DFT results

Within HSE06 on r²SCAN geometries, an O atom (bonded to 3 In and 1 Ga at 1.81 to 2.49 Å) in amorphous InGaZnO4 (cooled at 3 K/ps) (defect-free, quenched sample 1) (remark: such values missed their lab check; a learned potential made the glass; the sign means little, as η is near 1) is found to have a quadrupole coupling C_Q of ¹⁷O of 3.21 MHz.